## CaInP (P4/nmm)
r²SCAN+rVV10 results
main component V$_{zz}$ of the EFG tensor at Ca: 3.74 ×10²¹ V/m²
η of the EFG at Ca: 0.00
Ca NQCC (absolute value): 3.69 MHz
maximum calcium nuclear quadrupole resonance (NQR) frequency: 0.791 MHz
main component V$_{zz}$ of the EFG tensor at In: -23.0 ×10²¹ V/m²
η of the EFG at In: 0.00

## LiLa$_2$Pt$_4$Si$_3$ (P$\bar{4}$m2)
DFT (r2SCAN) results
main component V$_{zz}$ of the EFG tensor at Li: 0.14 ×10²¹ V/m²
η of the EFG at Li: 0.00
Li NQCC (absolute value): 0.134 MHz
maximum lithium nuclear quadrupole resonance (NQR) frequency: 0.067 MHz
main component V$_{zz}$ of the EFG tensor at La: -7.04 ×10²¹ V/m²
η of the EFG at La: 0.03

## Ba$_4$MgAu (P$\bar{1}$)
DFT (r2SCAN) results
main component V$_{zz}$ of the EFG tensor at Mg: -0.39 ×10²¹ V/m²
η of the EFG at Mg: 0.99
Mg NQCC (absolute value): 1.90 MHz
maximum magnesium nuclear quadrupole resonance (NQR) frequency: 0.502 MHz

## FrFe$_2$S$_3$ (Cmcm)
r²SCAN+rVV10 results
main component V$_{zz}$ of the EFG tensor at Fr: 4.72 ×10²¹ V/m²
η of the EFG at Fr: 0.89
main component V$_{zz}$ of the EFG tensor at Fe: 3.04 ×10²¹ V/m²
η of the EFG at Fe: 0.65

## InGa$_3$Sn$_2$ (Cmmm)
DFT (r2SCAN) results
main component V$_{zz}$ of the EFG tensor at In: -1.43 ×10²¹ V/m²
η of the EFG at In: 0.07
In NQCC (absolute value): 26.7 MHz
maximum indium nuclear quadrupole resonance (NQR) frequency: 4.45 MHz
main component V$_{zz}$ of the EFG tensor at Sn: -3.32 ×10²¹ V/m²
η of the EFG at Sn: 0.09

## HfGeTe$_4$ (Cmc2$_1$)
r²SCAN+rVV10 results
main component V$_{zz}$ of the EFG tensor at Hf: -8.28 ×10²¹ V/m²
η of the EFG at Hf: 0.13
Hf NQCC (absolute value): 675 MHz
maximum hafnium nuclear quadrupole resonance (NQR) frequency: 144 MHz
main component V$_{zz}$ of the EFG tensor at Ge: -12.1 ×10²¹ V/m²
η of the EFG at Ge: 0.27

## TaVIr$_2$ (P4/mmm)
DFT (r2SCAN) results
main component V$_{zz}$ of the EFG tensor at V: 2.16 ×10²¹ V/m²
η of the EFG at V: 0.45
V NQCC (absolute value): 2.71 MHz
maximum vanadium nuclear quadrupole resonance (NQR) frequency: 0.569 MHz

## Nb4Fe2N (Fd-3m)
DFT (r2SCAN) results
main component V$_{zz}$ of the EFG tensor at Fe: -2.17 ×10²¹ V/m²
η of the EFG at Fe: 0.00
main component V$_{zz}$ of the EFG tensor at N: 0.27 ×10²¹ V/m²
η of the EFG at N: 0.00
N NQCC (absolute value): 0.136 MHz
maximum nitrogen nuclear quadrupole resonance (NQR) frequency: 0.102 MHz

## YAg$_3$P$_2$S$_8$ (C2/c)
DFT (r2SCAN) results
main component V$_{zz}$ of the EFG tensor at Y: 4.89 ×10²¹ V/m²
η of the EFG at Y: 0.67
main component V$_{zz}$ of the EFG tensor at P: 1.35 ×10²¹ V/m²
η of the EFG at P: 0.44

## SrAu$_2$In$_4$ (Cmmm)
DFT (r2SCAN) results
main component V$_{zz}$ of the EFG tensor at Sr: 4.07 ×10²¹ V/m²
η of the EFG at Sr: 0.17
Sr NQCC (absolute value): 30.0 MHz
maximum strontium nuclear quadrupole resonance (NQR) frequency: 4.99 MHz

## Li$_2$NiRh$_2$O$_6$ (C2/m)
r²SCAN+U results
main component V$_{zz}$ of the EFG tensor at Li: 0.06 ×10²¹ V/m²
η of the EFG at Li: 0.03
Li NQCC (absolute value): 0.059 MHz
maximum lithium nuclear quadrupole resonance (NQR) frequency: 0.029 MHz
main component V$_{zz}$ of the EFG tensor at Ni: 0.61 ×10²¹ V/m²
η of the EFG at Ni: 0.07

## ScPtZn$_2$ (Pmmn)
DFT (r2SCAN) results
main component V$_{zz}$ of the EFG tensor at Sc: 3.08 ×10²¹ V/m²
η of the EFG at Sc: 0.26
Sc NQCC (absolute value): 16.4 MHz
maximum scandium nuclear quadrupole resonance (NQR) frequency: 3.49 MHz
main component V$_{zz}$ of the EFG tensor at Zn: -2.43 ×10²¹ V/m²
η of the EFG at Zn: 0.55

## Sr$_2$MgSnS$_5$ (Cmc2$_1$)
DFT (r2SCAN) results
main component V$_{zz}$ of the EFG tensor at Mg: 1.12 ×10²¹ V/m²
η of the EFG at Mg: 0.19
Mg NQCC (absolute value): 5.39 MHz
maximum magnesium nuclear quadrupole resonance (NQR) frequency: 1.61 MHz
main component V$_{zz}$ of the EFG tensor at Sn: -5.99 ×10²¹ V/m²
η of the EFG at Sn: 0.80

## BaPtSb (P$\bar{6}$m2)
r²SCAN+rVV10 results
main component V$_{zz}$ of the EFG tensor at Ba: -6.85 ×10²¹ V/m²
η of the EFG at Ba: 0.00
Ba NQCC (absolute value): 39.1 MHz
maximum barium nuclear quadrupole resonance (NQR) frequency: 19.5 MHz
main component V$_{zz}$ of the EFG tensor at Sb: -14.0 ×10²¹ V/m²
η of the EFG at Sb: 0.00

## CsCu$_3$TiS$_4$ (P2$_1$/m)
DFT (r2SCAN) results
main component V$_{zz}$ of the EFG tensor at Cs: 2.07 ×10²¹ V/m²
η of the EFG at Cs: 0.50
Cs NQCC (absolute value): 0.171 MHz
maximum cesium nuclear quadrupole resonance (NQR) frequency: 0.036 MHz
main component V$_{zz}$ of the EFG tensor at Ti: -1.75 ×10²¹ V/m²
η of the EFG at Ti: 0.17

## TiPd$_3$Cu (Cmcm)
DFT (r2SCAN) results
main component V$_{zz}$ of the EFG tensor at Ti: -1.30 ×10²¹ V/m²
η of the EFG at Ti: 0.34
Ti NQCC (absolute value): 7.79 MHz
maximum titanium nuclear quadrupole resonance (NQR) frequency: 1.65 MHz
main component V$_{zz}$ of the EFG tensor at Cu: -4.16 ×10²¹ V/m²
η of the EFG at Cu: 0.16